Q: What does r2SCAN give for interstitial I in Ni2Al3 [P-3m1] (most stable site, I takes a site of Al and pushes that atom out, I next to 6 Ni and 6 Al, host Al displaced off the lattice sites)?
A: The nearest I–Ni separation is 2.49 Å, the nearest I–Al separation is 2.96 Å and the I–vacancy distance (vacancy on the nearest ideal Al site) is 0.03 Å.

Task: estimate the r2SCAN result for I at a vacancy trap on the Si sublattice of nickel monosilicide [Pnma, orthorhombic] (6 Ni and 3 Si around the iodine atom).
Answer: nearest I–Ni separation 2.40 Å, nearest I–Si separation 2.88 Å and I–vacancy distance (vacancy on the nearest ideal Si site) 0.10 Å